When LuAlO3 (LuAP) in Cmcm is calculated with r2SCAN, the volume is 9.8 Å³/atom. We ran r2SCAN on CsRb(SCN)2 in P1 and found that its volume is 26.0 Å³/atom.